Simulation summary

We ran PBE0-D3(BJ)//ωB97X-D3(BJ) on the gas-phase dissociative ionization e⁻ + SnMe3(OCH2CF3) → SnMe2(OCH2CF3)⁺ + CH3 + 2 e⁻ (remark: not checked against measurements) and found that its 0 K thermochemical limit for the reaction is 9.42 eV. We ran CCSD(T)//ωB97X-D3(BJ) on the gas-phase dissociative electron attachment e⁻ + NEt → H2CN + CH3⁻ (parent molecule: ethylnitrene) (remark: not checked against measurements) and found that its 0 K thermochemical limit for the reaction is 0.84 eV.